Simulation summary

crystal; space group; case; method; remark; result
monoclinic HfO2; P2_1/c; (Nb_Hf + F_i) complex, charge -2, spin 1, about C1 symmetry, nucleus: O with 2 Hf at 2.00 to 2.01 Å and 1 Nb at 2.09 Å, 2.09 Å from the atom with the most spin; PBEsol on HSE06 geometries; -; "isotropic ¹⁷O hyperfine coupling a 3.65 MHz; axial ¹⁷O hyperfine coupling b (A∥ = a + 2b) 1.34 MHz; net spin on the atom (in its Voronoi cell) 0.068 electrons"
alpha-Al2O3; -; (Mg_Al + Mg_Al) complex, charge +1, spin 3/2, about C1 symmetry, nucleus: O with 4 Al at 1.87 to 2.14 Å, 2.46 Å from the atom with the most spin; HSE06; the ground state is unsure; "isotropic ¹⁷O hyperfine coupling a -8.77 MHz; axial ¹⁷O hyperfine coupling b (A∥ = a + 2b) -10.5 MHz; quadrupole coupling eQVzz/h of ¹⁷O -1.71 MHz; field-gradient asymmetry η 0.35; net spin on the atom (in its Voronoi cell) 0.215 electrons; net s spin on the atom (in its PAW sphere) 0.005 electrons"